Simulation summary

Task: estimate the r2SCAN meta-GGA result for SrCa(CO₃)₂ (#26).
Answer: formation energy -2.45 eV per atom

Task: estimate the r²SCAN+U result for Zn₃Cr₃O₈ (#166).
Answer: formation energy -2.05 eV per atom

Task: estimate the r²SCAN+U result for melilite-type Ba₂CuGe₂O₇.
Answer: formation energy -2.27 eV per atom

Task: estimate the r2SCAN meta-GGA result for Sc₄AsSe₃ (#166).
Answer: formation energy -1.78 eV per atom

Q: What does r2SCAN meta-GGA give for CaCu₂In (#51)?
A: The formation energy is -0.28 eV per atom.

Q: What does r2SCAN meta-GGA give for MgAlON (#29)?
A: The formation energy is -2.22 eV per atom.

Q: What does r2SCAN meta-GGA give for Ag₂HgSnTe₄ (#82)?
A: The formation energy is -0.18 eV per atom.

Q: What does r2SCAN meta-GGA give for CaIr₂O₆ (#162)?
A: The formation energy is -1.40 eV per atom.

Task: estimate the r2SCAN meta-GGA result for Sr₄MgIn₃ (#229).
Answer: formation energy -0.44 eV per atom

Task: estimate the r²SCAN+U result for SrNi4O8 (R-3m).
Answer: formation energy -1.26 eV per atom

Task: estimate the r²SCAN+U result for AgCr₃O₈ (#12).
Answer: formation energy -1.65 eV per atom

Q: What does r²SCAN+U give for CuV₂(PO₄)₃ (#167)?
A: The formation energy is -2.32 eV per atom.